Computed values

Q: What does HSE06 give for a cobalt-on-silicon substitution (CoSi) in 3C-carborundum (3C polytype, charge 0, spin 1/2, about Cs symmetry, nucleus: C with 3 Si at 1.85 to 1.86 Å and 1 Co at 1.94 Å, 1.94 Å from the atom with the most spin)?
A: The isotropic HFCC for ¹³C is 28.0 MHz, the axial component b of the carbon-13 hyperfine tensor (A∥ = a + 2b) is 12.4 MHz, the spin density integrated over the atom's Voronoi cell is 0.096 electrons, the Ns↑ − Ns↓ in the atom's PAW sphere is 0.005 electrons and the site-projected net spin of p character (PAW sphere) is 0.040 electrons.

Task: estimate the RPBE//r2SCAN+rVV10 result for the reaction N-H* + BF3 → N-BF2* + HF (first ligand exchange) on (0001) surface of β-Si3N4 covered with NH2 (6.0 nm⁻²) and NH (6.0 nm⁻²) (slab area 1.50 nm² per cell) (remark: not checked against measurements).
Answer: binding energy of the reactant to the surface (negative if bound) -0.79 eV, ΔE_rxn (separated reactants → separated products) 0.19 eV, ΔE_rxn from separated reactants to products still adsorbed on the surface 0.24 eV and desorption energy E_des of the gaseous product -0.05 eV

Task: estimate the RPBE on rescaled r2SCAN geometries result for an extra O atom in amorphous Pd80Si20 (in one cell, at the most stable site, with nearby atoms Si 1.66, Pd 2.23, Pd 2.27, Pd 2.44 Å away, without zero-point energy) (remark: not checked against measurements; a learned potential made the glass).
Answer: solution energy per atom at the most stable site relative to triplet O2 gas -0.49 eV

Q: What does HISS give for interstitial O near the a-HfO2/a-InGaZnO4 interface (a-InGaZnO4, 6.9 Å from interface 2, neighbours 1 In + 1 O + 1 Zn at q = 0, 1 Ga + 3 Zn at q = -2) (remark: one site in one model; shallow levels aren't counted; includes a wider rearrangement of the stack; the defect moves or rebonds away from this site; its depth differs with its charge)?
A: The stable charge state at the a-InGaZnO4 VBM is 0.00 e and the stable charge state at the CBM of amorphous InGaZnO4 is -2 e.

Q: What does HSE06 on r2SCAN+rVV10 geometries give for vacancy-compensated Tm-doped Pca2₁ Hf0.5Zr0.5O2, Tm on 6.25% of cation sites and vacancies on 1.56% of O sites (relaxed lattice parameters and positions (zero stress), one Hf15Zr15Tm2O63 SQS, no configurational averaging) (remark: not checked against measurements; 4f levels left out)?
A: The theoretical E_gap (counting any defect levels) is 4.91 eV.

Task: estimate the r2SCAN result for an O atom (bonded to 4 Zn; 3.58 Å from the defect) at interstitial H (charge +1; as a hydroxyl; nearest metals Zn at 2.5 Å, Zn at 2.5 Å, Ga at 2.7 Å, Zn at 2.9 Å and Zn at 3.3 Å) in Ga-Zn-O in the amorphous phase (Ga:Zn at. ratio 1:5) (remark: such values missed their lab check; a learned potential made the glass).
Answer: nuclear quadrupole coupling constant C_Q of ¹⁷O 2.82 MHz and quadrupolar asymmetry 0.34

Task: estimate the HSE06//r2SCAN+rVV10 result for the removal of one surface atom as Si(g) on Si(111), with one OH on each top Si atom (1.15 nm² cell) (remark: not checked against measurements; an upper bound).
Answer: lowest-energy removal cost among the sites examined, any ligands taken off the surface 7.08 eV

Q: What does transition-state theory on HSE06-D3(BJ)//r2SCAN+rVV10 give for the reaction O-H* + AlMeCl2 → O-AlCl2* + CH4 (first ligand exchange) on hydroxylated monoclinic HfO2(-111), with 2.3 terminal OH and 2.3 bridging OH per nm² (1.31 nm² cell) (remark: r2SCAN+rVV10 missed its lab check on barriers; a barrierless path may exist)?
A: The base-10 log of the elementary-step rate constant, in s⁻¹, from the adsorbed initial state at 100 °C is 2.6, the base-10 log of the elementary-step rate constant, in s⁻¹, from the adsorbed initial state at 200 °C is 4.7, the base-10 log of the elementary-step rate constant, in s⁻¹, from the adsorbed initial state at 300 °C is 6.1 and the base-10 log of the elementary-step rate constant, in s⁻¹, from the adsorbed initial state at 400 °C is 7.1.